According to EAM (force field), AgTi₂ (space group I4/mmm, #139) ([110] axis strained uniaxially by +1.5%) (remark: without LO-TO splitting) has a maximum zone-center phonon frequency (no LO-TO splitting) of 242 1/cm. At the DFT (PBE) level, CoPdGeSi (space group Pm) shows a theoretical density of 7.809 g cm⁻³, an average nearest-neighbor distance of 2.371 angstrom, an a of 5.497 angstrom, a cell length b of 3.356 angstrom, a c-axis lattice parameter of 6.134 angstrom and a cell angle beta (conventional cell) of 90.19 degrees.